Computed values

crystal & system & theory & remark & result \\
\hline
[Fe(H$_2$O)$_6$]²⁺ + C$_3$H$_3$N$_2$⁻ = [Fe(C$_3$H$_4$N$_2$)(OH)(H$_2$O)$_4$]⁺ + H$_2$O (aqueous) & ligand, in any protonation state: imidazole & PBE0-D3(BJ)/SMD//B3LYP-D4 with no outer waters & the same calculation in ωB97M-V/SMD missed its lab check; the method's mean absolute error on like measurements is 8.8 log units & log10 of the association constant at 25 °C 11.8 \\
aqueous-phase ligand substitution [Zn(H$_2$O)$_6$]²⁺ + NO$_2$⁻ → [Zn(NO$_2$)(H$_2$O)$_4$]⁺ + 2 H$_2$O & ligand, in any protonation state: nitrite & LC-ωPBE-D3(BJ)/SMD//B3LYP-D4 with no outer waters & the same calculation in ωB97M-V/SMD missed its lab check; the method's mean absolute error on like measurements is 8.8 log units & log10 of the association constant at 25 °C 4.9 \\
reaction of [Pb(H$_2$O)$_6$]²⁺ with C$_6$H$_4$O$_2$²⁻ in water to give [Pb(C$_6$H$_4$O$_2$)(H$_2$O)$_2$] and 4 H$_2$O & ligand, in any protonation state: catecholate & ωB97M-V/SMD//B3LYP-D4 with 12 explicit outer waters & this method missed its lab check; the method's mean absolute error on like measurements is 1.8 log units & log10 of the association constant at 25 °C 15.9; standard free energy of reaction (ΔG°_r, 25 °C) -90.9 kJ mol⁻¹ \\
[Fe(NH$_2$OH)$_2$(H$_2$O)$_4$]³⁺ + NH$_2$OH ⇌ [Fe(NH$_2$OH)$_3$(H$_2$O)$_3$]³⁺ + H$_2$O in water & ligand, in any protonation state: hydroxylamine & ωB97M-V/SMD//B3LYP-D4 with 12 explicit outer waters & this method missed its lab check; the method's mean absolute error on like measurements is 1.8 log units & log10 of the association constant at 25 °C 5.2; standard free energy of reaction (ΔG°_r, 25 °C) -29.6 kJ mol⁻¹ \\
[Fe(H$_2$O)$_6$]²⁺ + C$_2$H$_2$N$_3$⁻ = [Fe(C$_2$H$_2$N$_3$)(H$_2$O)$_5$]⁺ + H$_2$O (aqueous) & ligand, in any protonation state: 1,2,4-triazole & LC-ωPBE-D3(BJ)/SMD//B3LYP-D4 with no outer waters & the same calculation in ωB97M-V/SMD missed its lab check; the method's mean absolute error on like measurements is 8.8 log units & log10 of the association constant at 25 °C 9.5 \\
aqueous-phase ligand substitution ([Cu(H$_2$O)$_4$]⁺ + C$_4$H$_{13}$N$_3$ → [Cu(C$_4$H$_{13}$N$_3$)(H$_2$O)]⁺ + 3 H$_2$O) & ligand, in any protonation state: diethylenetriamine & ωB97M-V/SMD//B3LYP-D4 with no outer waters & this method missed its lab check; the method's mean absolute error on like measurements is 8.1 log units & log10 of the association constant at 25 °C 16.6; standard free energy of reaction (ΔG°_r, 25 °C) -94.5 kJ mol⁻¹ \\
the aqueous equilibrium [Ag(NH3)3]⁺ + NH3 ⇌ [Ag(NH3)4]⁺ & - & PBE0-D3(BJ)/SMD//B3LYP-D4 with 12 explicit outer waters & the same calculation in ωB97M-V/SMD missed its lab check; the method's mean absolute error on like measurements is 2.2 log units; a species often fell apart among outer waters & log10 of the association constant at 25 °C -1.6 \\
ligand exchange reaction [Fe(NH$_3$)$_2$(H$_2$O)$_4$]²⁺ + NH$_3$ → [Fe(NH$_3$)$_3$(H$_2$O)$_3$]²⁺ + H$_2$O in water & - & ωB97M-V/C-PCM//B3LYP-D4 with no outer waters & the same calculation in ωB97M-V/SMD missed its lab check & log10 of the association constant at 25 °C 3.5 \\
the aqueous equilibrium [Cu(H2O)6]²⁺ + C6H4NO2⁻ ⇌ [Cu(C6H4NO2)(H2O)4]⁺ + 2 H2O & ligand, in any protonation state: picolinate & r2SCAN-D4/SMD//B3LYP-D4 with no outer waters & the same calculation in ωB97M-V/SMD missed its lab check; the method's mean absolute error on like measurements is 8.8 log units & log10 of the association constant at 25 °C 18.9 \\
[Ru(H$_2$O)$_6$]³⁺ + C$_2$H$_3$N$_3$ ⇌ [Ru(C$_2$H$_3$N$_3$)(H$_2$O)$_5$]³⁺ + H$_2$O in water & ligand, in any protonation state: 1,2,3-triazole & ωB97M-V/SMD//B3LYP-D4 with no outer waters & this method missed its lab check; the method's mean absolute error on like measurements is 8.1 log units & log10 of the association constant at 25 °C 8.7; standard free energy of reaction (ΔG°_r, 25 °C) -49.8 kJ mol⁻¹ \\
the aqueous equilibrium [In(H2O)6]³⁺ + C6H8N3O2⁻ ⇌ [In(C6H8N3O2)(H2O)3]²⁺ + 3 H2O & ligand, in any protonation state: L-histidinate & PBE0-D3(BJ)/SMD//B3LYP-D4 with 12 explicit outer waters & the same calculation in ωB97M-V/SMD missed its lab check; the method's mean absolute error on like measurements is 2.2 log units; a structure keeps a stray imaginary mode & log10 of the association constant at 25 °C 15.0 \\
C$_2$O$_4$²⁻ coordination to aqueous [Ru(C$_2$O$_4$)(H$_2$O)$_4$]⁺ forming [Ru(C$_2$O$_4$)$_2$(H$_2$O)$_2$]⁻ with loss of 2 H$_2$O & ligand, in any protonation state: oxalate & PBE0-D3(BJ)/SMD//B3LYP-D4 with 12 explicit outer waters & the same calculation in ωB97M-V/SMD missed its lab check; the method's mean absolute error on like measurements is 2.2 log units & log10 of the association constant at 25 °C 6.6 \\